Computed values

Bi2Ni (space group C2/m) (r2SCAN structure, axes b < c < a) was studied in LAK + Boltzmann transport with a constant mean free path (remark: not checked against measurements), where its transverse ordinary magnetoresistance Δρ/ρ0 (three-axis mean, B × mean free path = 100 T·nm) equals 2.0 %, its transverse ordinary magnetoresistance Δρ/ρ0 (three-axis mean, B × mean free path = 1000 T·nm) equals 58 %, its relative resistivity change from orbital motion in a longitudinal magnetic field, averaged over three axes at Bℓ = 100 T nm equals 1.1 % and its relative resistivity change from orbital motion in a longitudinal magnetic field, averaged over three axes at Bℓ = 1000 T nm equals 26 %. a metal-ferroelectric-metal stack of (001)-oriented P4mm PbZr0.5Ti0.5O3 and Al(001) electrodes at zero bias (17 cation planes thick, ending in (Zr,Ti)O2, ordered alloy, fcc Al strained to fit the film, abrupt single-domain model) was studied in RPBE on r2SCAN+rVV10 geometries (remark: the same calculation in r2SCAN+rVV10 missed its lab check; carriers spilled into the film in r2SCAN+rVV10, so barriers and fields reflect a pinned band edge, not the interface; includes any change in the interface's bonding), where its n-type Schottky barrier for P away from the electrode relative to P toward it equals -0.74 eV. Within HSE06 (relaxed in HSE06) + transition-state theory with r2SCAN prefactors, missing oxygen atom in amorphous In-Ga oxide with an In-to-Ga atomic ratio of 1:1 (180-atom sample no. 2) (remark: a learned potential made the glass; not checked against measurements; corrected for the glass's own relaxation) is found to have an activation energy of diffusion for the defect in the +2 charge state, 100–400 °C of 1.13 eV and a log10 of the Arrhenius prefactor of the diffusivity in cm²/s for charge +2 between 100 and 400 °C of -1.8. Within r2SCAN-D4//ωB97X-D3(BJ), Cl atom loss from gaseous InCl(AsH3) to form In(AsH3) (remark: not checked against measurements) is found to have an energy required to break the bond at T = 0 K of 4.47 eV. Within ωB97M-V/C-PCM//B3LYP-D4 with no outer waters, the aqueous-phase ligand exchange between [MoO2F(OH)(H2O)2] and HF yielding [MoO2F2(H2O)2] + H2O (remark: not checked against measurements, and ωB97M-V/SMD's mean absolute error on binding constants is 8.1 log units) is found to have a decadic logarithm of Keq at 25 °C of 5.1. an isolated pair of neutral Al and Tc atoms (lowest electronic state found, relative to the separate atoms) was studied in scalar-relativistic Hartree-Fock (remark: not checked against measurements), where its interaction potential at an internuclear distance of 1.8 Å equals 3.755 eV, its interaction potential at an internuclear distance of 2 Å equals 1.494 eV and its interaction potential at an internuclear distance of 2.2 Å equals 0.477 eV. Within PBEsol (partly with r2SCAN force constants) + T-matrix and Boltzmann transport, Hf on Si's site in 3C-SiC (space group F-43m) (neutral, 1e20 defects/cm³) (remark: the same calculation in r2SCAN missed its lab check; from a small supercell, whose images affect the defect strongly) is found to have a suppression of the phonon thermal conductivity at 300 K of 67 % and a defect-induced thermal resistivity at 300 K of 4.3 m K/kW. Within DD-RSH-CAM, the Ir(Al) defect in AlAs (remark: spin-orbit coupling matters here, and is left out; less sure for a partly filled d or f shell; a charge may not be stable) is found to have an ε(+2/+1) − Ev of 0.11 eV, an Ec − ε(+2/+1) of 2.12 eV, an ε(-1/-2) − Ev of 2.21 eV and an Ec − ε(-1/-2) of 0.03 eV. Within rev-vdW-DF2, the coincidence interface of B20 CoSi(001) with two sheets of graphene (matched at 4:15 surface cells, rotated by 15°, graphene strained by 0.8% and -3%) (remark: not checked against measurements; an idealized interface; the interface was relaxed in a higher electronic state; its electronic or magnetic state is unsure) is found to have a work of cleavage in CoSi, interfacial layer retained at the interface of 3.76 J/m2. Within LDA, wurtzite AlN with B on 4.17% of the cation sites ((0001) film at -3% biaxial strain, one quasi-random Al46B2N48 cell) (remark: not checked against measurements) is found to have a clamped static relative permittivity perpendicular to the c axis of 7.80 and a low-frequency dielectric constant for E ∥ c, clamped cell of 9.17. Within HSE, one Cu atom replacing In in the vicinity of the bixbyite-type In2O3(001)/amorphous Al2O3 interface (3.7 Å into the bixbyite In2O3 from interface 1) (remark: one site in one model; this method missed its lab check) is found to have a 0/-1 transition level above the VBM of bixbyite In2O3 of 1.40 eV. Within transition-state theory on r2SCAN+rVV10, the reaction [CHO2]* + Ru(EtCp)2 → EtCp* + [CHO2]Ru(EtCp) (Ru(EtCp)2 = bis(ethylcyclopentadienyl)ruthenium) at a full inhibitor layer of HCOOH (bound by HCOOH + OH* → CHO2* + H2O; 1.4 per nm²) on model SiOCH: methylated a-SiO2, 2.8 Si-CH3 nm⁻², 1.4 OH nm⁻² (1.45 nm² cell, gas at 10 Pa) (remark: not checked against measurements; from a constrained structure, not a true saddle; one patch of a glass that a learned potential made; the slab may have a lower form; with estimated vibrations) is found to have a log10(net TOF / s⁻¹) at 150 °C, without competing reactions of -34.0, a log10(net TOF / s⁻¹) at 250 °C, without competing reactions of -27.7 and a log10(net TOF / s⁻¹) at 350 °C, without competing reactions of -23.4. Within r²SCAN, a Ga atom (bonded to 4 O; 3.83 Å from the defect) at interstitial H (charge -1; as H on metal; nearest metals In at 1.7 Å, Zn at 2.8 Å, Ga at 3.6 Å and Ga at 3.8 Å) in amorphous InGaZnO4 of low density (4.75 g/cm³) (remark: such values missed their lab check; a learned potential made the glass; usually not the lowest form at this charge) is found to have a nuclear quadrupole coupling constant C_Q of ⁷¹Ga of -9.8 MHz and an asymmetry parameter η of the electric field gradient tensor of 0.64. Within r2SCAN+rVV10//rev-vdW-DF2, H abstraction from AlH(N(CH3)3)* by the Cu(111) surface giving Al(N(CH3)3)* + H* (remark: this method puts whole depositions too far uphill) is found to have a surface reaction energy ΔE, each adsorbate in its own cell of -0.02 eV. single Sb atom on freestanding 1H-MoTe2 monolayer with an Te divacancy formed by removing the top and bottom Te atoms of one column (at the transition state for passing through) was studied in r2SCAN+rVV10, where its magnitude of z relative to the sheet midplane equals 1.33 Å, its Bader effective charge of Sb, positive for electron loss equals -0.27 e, its Sb magnetic moment (Hirshfeld) equals 0.12 Bohr magnetons, its total magnetic moment equals 1 Bohr magnetons, its nearest-neighbor Sb–Mo distance equals 2.62 Å and its energy required to deform the sheet equals 2.35 eV. Within B3LYP-D4/C-PCM with no outer waters, [TaCl2(OH)3(H2O)] in water (octahedral, singlet) is found to have an O–H distance for the bond involving the most positive hydrogen atom of 0.972 Å, a ZPE correction of 166.2 kJ/mol and a ligancy of Ta of 6.